DFT results

iridium [Fm-3m], randomly placed Zn atoms on Ir sites, 5.8 per 100 lattice sites | LDA on PBEsol geometries | density of states at the Fermi level 0.88 states/(eV atom)